Computed values

r2SCAN predicts that Sc₅Ge₃S in P6₃/mcm has a relative increase in electrical resistivity with temperature at room temperature of 0.37 % per K, a volume resistivity at 77 K of 14 micro-ohm cm, a 8 nm wire resistivity at room temperature along the best of three axes of 120 micro-ohm cm, a current-weighted average electron MFP ⟨ℓ⟩ at room temperature of 3.6 nm, a Drude lifetime τD at room temperature of 15 fs and an electronic heat conductivity λe at room temperature by the Wiedemann–Franz–Lorenz law of 6.9 W/(m·K). r2SCAN gives Ba₃Cu₃Sc₄O₁₂ in I4/mcm a root-mean-square displacement of Ba along one axis at 0 K of 0.039 Å, a root-mean-square displacement of Cu along one axis at 0 K of 0.040 Å, a root-mean-square displacement of Sc along one axis at 0 K of 0.039 Å and a root-mean-square displacement of O along one axis at 0 K of 0.060 Å.